Calculated properties

Crystal	Case	Theory	Remark	Result
free-standing Hf0.5Zr0.5O2 slab (parent phase: monoclinic P21/c, orientation: (-111), cation layers: 5)	Hf and Zr in alternate planes, with 2 H2O taken up on each face per 44 Å² cell	LDA on r²SCAN+rVV10 geometries	not checked against measurements; sensitive to the arrangement of H	absolute electrostatic potential energy difference between the vacuum regions on either side of the slab 0.04 eV
a free-standing (100) film of 6 cation layers cut from non-polar orthorhombic (Pbcn) ZrO2	indexed on a 5.0 × 5.6 × 5.2 Å cell, with 2 H2O taken up on each face per 29 Å² cell	r²SCAN+rVV10	not checked against measurements; the Pbcn crystal isn't quite a minimum; sensitive to the arrangement of H	absolute electrostatic potential energy difference between the vacuum regions on either side of the slab 0.00 eV; IP − IP_bare (each from the bulk valence band edge and averaged over both faces) -1.95 eV
nonpolar o-phase (Pbcn) HfO2 (111) film with 5 layers of metal ions and vacuum on both sides	indexed on a 4.9 × 5.7 × 5.2 Å cell, with 1 HF taken up on each face per 48 Å² cell	LDA on r²SCAN+rVV10 geometries	not checked against measurements; sensitive to the arrangement of H	absolute electrostatic potential energy difference between the vacuum regions on either side of the slab 0.00 eV
freestanding anatase (I41/amd) TiO2 (100) slab with 8 cation layers	2×1 cell, with 4 H2O taken up on each face per 72 Å² cell	LDA on r²SCAN+rVV10 geometries	not checked against measurements; sensitive to the arrangement of H	absolute electrostatic potential energy difference between the vacuum regions on either side of the slab 0.01 eV